{"formula": "tetragonal Ti₃Hf₂CN₄", "sg": "I4mm", "xc": "DFT (PBEsol)", "mean atomic volume [Å³ per atom]": 10.4}